Calculated properties

Task: estimate the DFT (PBEsol) result for the Sn(C) defect in 4H-CSi (4H, C(h) site, q = +2) (remark: rough, as its electronic state depends on the k-points; the force constants are rough; sensitive to a small gap between the defect's levels).
Answer: stretching force constant between Sn and Si (the nearest Si) 16.8 eV/Å² and stretching force constant between Sn and Si (the 2nd to 4th nearest Si) 10.8 eV/Å²